Computed values

1. Ag₁₀Si₄O₁₃ [P-1]: DFT-r2SCAN shear modulus 16 GPa, Young's modulus 44 GPa
2. CoNi₂Ga₄ [I4/mmm]: DFT-r2SCAN shear modulus 65 GPa, Young's modulus 170 GPa
3. Hf7Nb42Ge23 [Pm]: DFT-r2SCAN shear modulus 90 GPa, Young's modulus 232 GPa
4. LiBiO₃ (lithium bismuthate) [R-3]: r2SCAN+rVV10 shear modulus 26 GPa, Young's modulus 69 GPa
5. α-pentalithium aluminate: DFT-r2SCAN shear modulus 59 GPa, Young's modulus 146 GPa
6. N₃S₄O₂F [P2₁/c]: r2SCAN+rVV10 shear modulus 9 GPa, Young's modulus 22 GPa
7. Hf₂IrZn [Fm-3m]: DFT-r2SCAN shear modulus 37 GPa, Young's modulus 102 GPa
8. SbB₇O₁₂ [P-1]: DFT-r2SCAN shear modulus 15 GPa, Young's modulus 38 GPa
9. CdTe (cadmium(II) telluride) [P6₄22]: r2SCAN+rVV10 shear modulus 18 GPa, Young's modulus 49 GPa; vs expt.: CdTe (F-43m): shear modulus = 14.2 GPa; CdTe (zincblende, F-43m): Young's modulus = 37 GPa
10. CaCeHfPN5 [Fmmm]: DFT-r2SCAN shear modulus 113 GPa, Young's modulus 281 GPa
11. V₂W₂O₁₁ [Amm2]: DFT-r2SCAN shear modulus 26 GPa, Young's modulus 64 GPa
12. Sc₃Zr₂ZnSb₃ [P6₃/mcm]: r2SCAN+rVV10 shear modulus 55 GPa, Young's modulus 139 GPa
13. LaAsS [P2₁/m]: r2SCAN+rVV10 shear modulus 47 GPa, Young's modulus 116 GPa
14. K₄CaI₆ [R-3c]: DFT-r2SCAN shear modulus 6 GPa, Young's modulus 16 GPa
15. C40 tantalum digermanide: r2SCAN+rVV10 shear modulus 121 GPa, Young's modulus 293 GPa
16. Cs₂CaGeCl₆ [Fm-3m]: DFT-r2SCAN shear modulus 16 GPa, Young's modulus 40 GPa